First-principles data

Crystal & Space group & Case & Theory & Remark & Result & measured \\
\hline
MgYScAl & F-43m & neutral Al-on-Y antisite, 32-atom cell & r2SCAN-L & - & density of states within about 0.4 eV of the Fermi level 0.674 states/eV per atom & - \\
Mg$_3$Zr$_2$Ga$_3$ & Pmmm & Ag-for-Mg substitution (site 1 of 3), 1 of 12 replaced & r2SCAN-L & doubtful: it includes the strain energy of another functional's geometry & substitution energy -0.01 eV & - \\
Co$_3$CuAl$_4$ & P4/mmm & (110) slab, 10.0 Å thick layer & r2SCAN+rVV10 & - & surface energy 2.38 J/m² & - \\
Nb$_2$CoNi$_3$ & P6$_3$/mmc & - & SevenNet-l3i5 (machine-learned potential) & - & elastic constant C44 54.88 GPa; Poisson's ratio (Hill average) 0.368; longitudinal speed of sound in a polycrystal 6.019 km/s; transverse speed of sound in a polycrystal 2.747 km/s; elastic Debye temperature 392.9 K & - \\
MgTi$_2$C & R3m & N-for-C substitution, 1 of 7 replaced & r2SCAN+D3(BJ) & - & density of states within about 0.4 eV of the Fermi level 0.649 states/eV per atom & - \\
AuAgCu2 & Pmmm & neutral Cu-on-Ag antisite, 32-atom cell, from the pure elements & r2SCAN+SOC & doubtful: it includes the strain energy of another functional's geometry & defect formation energy 0.03 eV & - \\
In$_4$Ga$_2$SbP$_5$ & C2 & - & r2SCAN & - & volume 25.2 Å³ per atom & - \\
LaCrS3 & Pnma & Sb substituting for S (next to 2 Cr), 1 in 24 & WC & doubtful: the moment doesn't fit the electron count, so bands are partly filled on this k-mesh & net spin moment of the cell 24.75 μB; largest spin moment on one atom 3.078 μB & - \\
Ba$_2$N$_2$At & C2/c & - & HISS & - & theoretical band gap 0.00 eV & - \\
Ba$_2$SrSnO & P4/mmm & - & r2SCAN & - & shear modulus (Hill average) 30.07 GPa; Young's modulus (Hill average) 72.96 GPa; Poisson's ratio (Hill average) 0.213; longitudinal speed of sound in a polycrystal 3.938 km/s; transverse speed of sound in a polycrystal 2.378 km/s; elastic Debye temperature 249.0 K & - \\
CaMg$_2$Zn$_9$ & C2/m & (100) slab, 8.5 Å thick layer & HSE06 & - & theoretical band gap 0.00 eV & - \\
La3Pt2 & R-3 & neutral La vacancy (10-fold site), 30-atom cell, La-rich & optB88-vdW & doubtful: it includes the strain energy of another functional's geometry & defect formation energy 0.85 eV & - \\
PdNi$_4$ & I4/mmm & (101) slab, 10.1 Å thick layer & MEAM (force field) & - & surface energy 1.93 J/m² & - \\
MgZrPd & P31m & neutral Pd-on-Mg antisite, 27-atom supercell, elemental reference states & mBEEF & doubtful: it includes the strain energy of another functional's geometry & defect formation energy -0.80 eV & - \\
In$_3$Ga$_4$AsSb$_6$ & P1 & neutral As-on-Ga antisite (site 1 of 4), 28-atom supercell, elemental reference states & PET-MAD-S 1.6 (machine-learned potential) & - & defect formation energy 1.54 eV & - \\
MoWVSe$_6$ & Cm & - & vdW-DF2 & - & density of states within about 0.4 eV of the Fermi level 0.316 states/eV per atom; spin polarisation near the Fermi level -13.11 %; largest spin moment on one atom 0.570 μB & - \\
Hf$_3$Fe$_8$Ga & Cm & neutral Fe vacancy (site 2 of 4), 36-atom supercell, elemental reference states & MS1 & doubtful: it includes the strain energy of another functional's geometry & defect formation energy 3.13 eV & - \\
Fe5Rh & - & (100) film, about 13 Å thick, with Os for the outermost Fe & r2SCAN & - & work function 5.22 eV & - \\
MgZrPd$_2$ & P4/mmm & (110) slab, 4.5 Å thick layer & r2SCAN & - & surface energy 1.24 J/m² & - \\
ScAg2InO4 & P-3m1 & - & HSE12s & - & theoretical band gap 2.44 eV & - \\
molybdenum mononitride & P3m1 & Zr-for-Mo substitution, 1 of 18 replaced & PBEsol & - & substitution energy -2.61 eV & - \\
TaTcIrAl & F$\bar{4}$3m & Nb-for-Ta substitution, x_Nb = 25% & optB88-vdW & - & density of states within about 0.4 eV of the Fermi level 0.104 states/eV per atom & - \\
lead(II) selenide & P6$_3$/mmc & (10$\bar{1}$0) slab, 10.9 Å thick layer & LDA & - & ionization potential 4.83 eV & - \\
Hf$_6$GeAs$_2$ & P$\bar{6}$2m & (10$\bar{1}$0) slab, 12.4 Å thick layer & r2SCAN & - & work function 3.87 eV & - \\
HfSbS$_4$ & - & F-for-S substitution (next to 2 Hf and 1 Sb) in a sheet, 1 of 24 replaced & PBEsol & - & substitution energy -3.01 eV & - \\
Ti$_4$C$_3$Ge & P6$_3$/mmc & In-for-Ge substitution, x_In = 16.7% & r2SCAN & - & density of states within about 0.4 eV of the Fermi level 0.271 states/eV per atom & - \\
Cd$_4$HgZn$_3$Se$_8$ & P3m1 & As-for-Se substitution (site 4 of 8), 1 of 24 replaced & HSE06 & - & theoretical gap between filled and empty levels 0.000 eV & - \\
ZrS3 & P21/m & - & HSE06+D3 & - & theoretical smallest direct gap 2.039 eV & smallest direct gap 2.57 eV (ZrSe3 type, single crystal, E perpendicular to b, optical absorption) \\
TaW$_2$ & C2/m & - & PBEsol & - & volume 16.2 Å³ per atom & - \\
Sc$_6$GeTe$_5$ & C2/m & (010) slab, 6.1 Å thick layer & PET-MAD-S 1.6 (machine-learned potential) & - & surface energy 0.68 J/m² & - \\
CaZn$_3$Ge$_2$ & C2/m & (100) slab, 7.2 Å thick layer & r2SCAN+rVV10 & - & work function 3.84 eV & - \\
NaCN4H3O & Pmma & B substituting for C, 1 in 4 & r2SCAN+D3(BJ) & - & substitution energy 1.18 eV & - \\